Simulation summary

hybrid DFT (HSE06) predicts that Cd8SSe7 in P3m1 has a calculated largest energy gap near the Fermi level of 1.587 eV and a calculated E_LUMO − E_HOMO of 1.587 eV.
hybrid DFT (HSE06) gives sulfur at the bromine position (S_Br) (site 2 of 5) in Br9 Cs1 Hf2 in P2/c (1 in 36) a calculated largest energy gap near the Fermi level of 1.997 eV, a calculated E_LUMO − E_HOMO of 1.997 eV, a total spin magnetic moment of the cell of 1 Bohr magnetons and a largest local spin magnetic moment μ_spin of 0.624 Bohr magnetons.
DFT-PBEsol predicts that a neutral nickel vacancy (V_Ni) in Ga5 Ni1 Sc1 in P4/mmm (28-atom cell) has a density of states N(E) averaged over approximately E_F ± 0.4 eV of 0.366 states/eV per atom.
rev-vdW-DF2 predicts that an Al1 Na1 Se2(110) slab in I4̄2d (7.0 Å film) (remark: doubtful: it includes the strain energy of another functional's geometry) has a surface energy of 0.53 J/m^2.
DFT (r2SCAN) predicts that Ga1 Hf1 Ru2 Sc2 in I4/mmm has a density of states N(E) averaged over approximately E_F ± 0.4 eV of 0.350 states/eV per atom, a Hill shear modulus of 72.22 GPa, a Young's modulus E in the Hill approximation of 184.5 GPa, an enthalpy of mixing ΔH_mix from the P4/mmm end members Sc₃Ru₂Ga and Hf₃Ru₂Ga of -30.05 meV atom⁻¹, a Poisson's ratio (Voigt–Reuss–Hill average) of 0.278 and a polycrystalline P-wave velocity of 5.191 km s⁻¹.
TM gives sodium at the lithium position (Na_Li) in a sheet of I6 Li2 Pd1 (1 in 8) a calculated largest energy gap near the Fermi level of 0.952 eV and a calculated E_LUMO − E_HOMO of 0.952 eV.
HSE12s predicts that a Cu1 Ni4(110) slab in I4/m (7.8 Å film) (remark: doubtful: the cells may be in different spin or electronic states, so their differences needn't come from the stated change) has a density of states N(E) averaged over approximately E_F ± 0.2 eV of 0.210 states/eV per atom, a spin polarization near the Fermi level of -2.86 % and a largest local spin magnetic moment μ_spin of 1.065 Bohr magnetons.
hybrid DFT (HSE06) gives a C4 Hf1 Nb1 Ta2(112̄0) slab in R3m (7.9 Å film) a calculated E_g of 0.00 eV.
r2SCAN+rVV10 predicts that Te substituting for Ge (site 2 of 3) in CaGeO3 wollastonite in P-1 (1 in 6) has a ΔE_sub of 2.78 eV.
hybrid DFT (HSE06) gives a thin (112̄0)-oriented layer of Br1 Cu1 O2 (about 9 Å thick (on the ordered crystal's own axes), with Ag for the outermost Cu) a calculated E_g of 0.00 eV.
DFT (r2SCAN) predicts that a Cr8 N1(100) slab in P4₂/mnm (16.5 Å film) has a vacuum work function of 4.82 eV.
DFT-PBEsol predicts that a Fe1 Ir2 Pd1(112̄0) slab in R3̄m (8.1 Å film) has a calculated E_g of 0.00 eV.
DFT (r2SCAN) predicts that the (100) surface of TiMoAl2 in Imm2 (12.2 Å film) has a mean nearest-neighbour distance of 2.655 Å, a distance between the top and bottom atomic planes of the slab of 10.62 Å and a minimum interatomic distance of 2.449 Å.
DFT-PBEsol gives a neutral Co-on-Al antisite (next to 6 Al, 4 Ni and 4 Ru) in Ru3CoNi2Al6 in Amm2 (24-atom cell, from the pure elements) an E_f of 1.98 eV.
DFT-PBEsol gives Re substituting for W in W2B in I4/mcm (1 in 16) a ΔE_sub of 0.12 eV.
DFT (r2SCAN) gives a neutral selenium vacancy (V_Se) in Cu1 In2 Li1 Se4 in I4̄2m (32-atom cell) an average outward breathing displacement of the defect's nearest neighbours of -0.029 Å and a maximum host-atom displacement of 0.572 Å.
MS-PBEl gives a thin (100)-oriented layer of Nb2 Se1 (about 14 Å thick, with Ta for the outermost Nb) a density of states N(E) averaged over approximately E_F ± 0.2 eV of 0.475 states/eV per atom.
DFT (r2SCAN) gives a Co1 Fe4 Pt3(100) slab in I4/mmm (5.6 Å film) a vacuum work function of 4.82 eV.
DFT (r2SCAN) predicts that a Ta2 W1(001) slab in I4/mmm (9.8 Å film) has a surface energy of 2.88 J/m^2.
SCAN+rVV10 gives Ge1 Ni7 in P6̄m2 a density of states N(E) averaged over approximately E_F ± 0.4 eV of 0.975 states/eV per atom, a spin polarization near the Fermi level of -57.13 % and a largest local spin magnetic moment μ_spin of 0.743 Bohr magnetons.
hybrid DFT (HSE06) gives antimony at the mercury position (Sb_Hg) in Cd1 Hg1 Te4 Zn2 in P4̄m2 (1 in 4) a calculated largest energy gap near the Fermi level of 0.976 eV and a calculated E_LUMO − E_HOMO of 0.000 eV.
DFT (LDA) gives Cd3 S4 Se2 Zn3 in C2 a calculated smallest direct gap of 0.899 eV.
DFT (r2SCAN) predicts that antimony at the sulfur position (Sb_S) in As1 Cu1 Li2 S4 in I4̄2m (1 in 20) has a ΔE_sub of 2.17 eV.
MS-PBEl gives nitrogen at the sulfur position (N_S) in Hf4 S1 Se1 in P6̄m2 (1 in 4) (remark: doubtful: it includes the strain energy of another functional's geometry) a ΔE_sub of 1.03 eV.
hybrid DFT (HSE06) gives a neutral platinum antisite on the copper site (Pt_Cu) in Cu2 Pt2 Y1 in I4/mmm (25-atom cell) a density of states N(E) averaged over approximately E_F ± 0.4 eV of 0.222 states/eV per atom.
MS-PBEl gives a neutral copper antisite on the nickel site (Cu_Ni) in Cu13 Ni2 in P1̄ (30-atom cell) a density of states N(E) averaged over approximately E_F ± 0.4 eV of 0.382 states/eV per atom.
hybrid DFT (HSE06) predicts that Sb substituting for Al (site 1 of 3) in TiAl2 in Cmmm (1 in 24) has a ΔE_sub of 1.02 eV.
DFT-PBEsol predicts that Ga1 In3 Sb4 in Amm2 has a highest Gamma-point phonon wavenumber of the calculated cell of 202.2 cm-1.
DFT (r2SCAN) gives a Ge1 In2 La3(101̄0) slab in P3̄m1 (18.6 Å film) a surface energy of 0.87 J/m^2.
hybrid DFT (HSE06) predicts that an isolated sheet of Al1 Cr1 Se3 in P2₁/m (1 layer) has a net magnetization of 0.60 Bohr magnetons per atom.
DFT (r2SCAN) gives an At1 P1 Zn2(110) slab in I4̄2d (8.5 Å film) a calculated E_g of 2.45 eV.
DFT-PBEsol predicts that La substituting for Sc (8-fold site) in Sc3Pd4Ag in R-3m (1 in 12) has a density of states N(E) averaged over approximately E_F ± 0.4 eV of 0.585 states/eV per atom.